Computed values

When Te replacing Se (5-fold site) in CaY2Se4 [P2/m] (1 in 16) is calculated with r²SCAN+rVV10 (remark: doubtful: it includes the strain energy of another functional's geometry), the ΔE_sub is 1.0 eV.
We ran rVV10 on Sb replacing Te (site 2 of 2) in NbWSe3Te [P3m1] (1 in 6) and found that its ΔE_sub is 1.1 eV.
We ran DFT (PBEsol) on B replacing Ga (next to 4 As) in Ga2Al4As5Sb [R3] (1 in 8) and found that its ΔE_sub is 1.7 eV.
When S replacing Te (site 1 of 2) in Y8BTe4Se3 [R-3m] (1 in 8) is calculated with PET-OMat-S (machine-learned potential), the ΔE_sub is -0.1 eV.
When Se replacing Te (site 4 of 5) in Cd2Zn3Te5 [R3m] (1 in 20) is calculated with r²SCAN+D4, the ΔE_sub is -0.3 eV.
When Cl replacing S (site 1 of 2) in Cd2SSe [P-1] (1 in 9) is calculated with DFT (PBEsol) (remark: doubtful), the ΔE_sub is -1.0 eV.
When Hf replacing Ca (next to 4 As and 6 Pt) in CaPtAs [Pmc2_1] (1 in 8) is calculated with DFT (PBEsol), the ΔE_sub is 0.8 eV.
When Gd replacing La (site 2 of 3) in La5NS4 [C2/m] (1 in 15) is calculated with hybrid DFT (HSE06) (remark: doubtful: it includes the strain energy of another functional's geometry), the ΔE_sub is 0.3 eV.
We ran PET-MAD-S 1.6 (machine-learned potential) on P replacing C in trigonal dititanium carbide [R-3m] (1 in 12) and found that its ΔE_sub is 0.9 eV.
We ran PBEsol+D3(BJ) on Ga replacing Sn in AgBiSnS4 [Imma] (1 in 4) (remark: doubtful: it includes the strain energy of another functional's geometry) and found that its ΔE_sub is 0.3 eV.
We ran PET-OMat-S (machine-learned potential) on Cl replacing Be (site 2 of 2) in beryllium diphosphide [C2/c] (1 in 8) and found that its ΔE_sub is 2.7 eV.
When Ge replacing Al (site 2 of 2) in InGaAl2P4 [I-4] (1 in 10) is calculated with optB88-vdW (remark: doubtful: it includes the strain energy of another functional's geometry), the ΔE_sub is 2.4 eV.
When Ga replacing Pt in Cu3Au-type PtCu3 (1 in 8) is calculated with DFT (r2SCAN), the ΔE_sub is -0.1 eV.
We ran DFT (r2SCAN) on Mg replacing Zn in RhPt3Zn4 [P4/mmm] (1 in 16) and found that its ΔE_sub is -0.5 eV.
When Al substituting for Ge in stannite Cu2ZnGeSe4 [I-42m] (1 in 4) is calculated with DFT (PBEsol), the ΔE_sub is -1.4 eV.
When Sn replacing Si in orthorhombic magnesium silicon nitride [Pna2_1] (1 in 8) is calculated with MACE-MPA-0+D3(BJ) (machine-learned potential), the ΔE_sub is 4.0 eV.
We ran DFT (PBEsol) on Sb replacing P in Al7PAs6 [Cm] (1 in 5) and found that its ΔE_sub is 1.1 eV.
We ran DFT (PBEsol) on P substituting for Si (site 2 of 8) in SnGe2Si4 [C2] (1 in 16) and found that its ΔE_sub is 0.3 eV.
We ran DFT (r2SCAN) on Fe replacing Ni (next to 3 Ge and 3 Si) in Pt4Ni4Ge5Si3 [Cm] (1 in 8) and found that its ΔE_sub is 0.6 eV.
We ran hybrid DFT (HSE06) on C replacing O (4-fold site) in post-perovskite magnesium metagermanate [Cmcm] (1 in 30) and found that its ΔE_sub is 8.5 eV.
We ran DFT (r2SCAN) on Sn replacing P in Ag3PSe4 [P-43n] (1 in 4) and found that its ΔE_sub is -0.4 eV.
When Au replacing Ag (5-fold site) in La2Ag3InAl4 [P-4m2] (1 in 12) is calculated with DFT (r2SCAN), the ΔE_sub is -1.3 eV.
We ran SevenNet-l3i5 (machine-learned potential) on Au replacing Ni (site 1 of 3) in CoNi3CuAl5 [P4mm] (1 in 12) and found that its ΔE_sub is 1.1 eV.
We ran SOGGA on Pd substituting for Au (10-fold site) in Au2CuSn [R3m] (1 in 16) (remark: doubtful: it includes the strain energy of another functional's geometry) and found that its ΔE_sub is -0.5 eV.
We ran DFT (PBEsol) on Zr replacing Hf in Hf2Cr3Si [P6_3/mmc] (1 in 12) and found that its ΔE_sub is 0.1 eV.
When Pb replacing Mg in MgPt5P [P4/mmm] (1 in 4) is calculated with DFT (r2SCAN), the ΔE_sub is 2.3 eV.
We ran hybrid DFT (HSE06) on Ge replacing Ga in LaAuGa2 [R-3m] (1 in 16) and found that its ΔE_sub is 0.0 eV.
When Sb substituting for Te (site 4 of 4) in Pb4SnSTe4 [Cm] (1 in 12) is calculated with optB86b-vdW (remark: doubtful: it includes the strain energy of another functional's geometry), the ΔE_sub is 1.2 eV.
We ran DFT (PBEsol) on Na replacing Cr in TaCr2 [Fd-3m] (1 in 16) and found that its ΔE_sub is 4.7 eV.
We ran DFT (PBEsol) on Cd replacing In in Hf2TiInC [P2/m] (1 in 6) (remark: doubtful: it relaxed to a cell whose proportions differ from the given one's by over 8%) and found that its ΔE_sub is 0.3 eV.
We ran PET-MAD-S 1.6 (machine-learned potential) on Sn substituting for In in InAl5N5As [P3m1] (1 in 4) and found that its ΔE_sub is 1.4 eV.
We ran r²SCAN+D3(BJ) on Si replacing As (site 2 of 2) in monoclinic arsenic triselenide (1 in 16) and found that its ΔE_sub is 0.5 eV.